{"compound": "Zr3Ir5", "space_group": "Cmmm, No. 65", "method": "r2SCAN meta-GGA", "G [GPa]": 97.9, "E [GPa]": 258, "Poisson ratio": 0.32, "density ρ [g/cc]": 15.4, "bulk modulus [GPa]": 236, "Ranganathan–Ostoja-Starzewski anisotropy index": 0.40}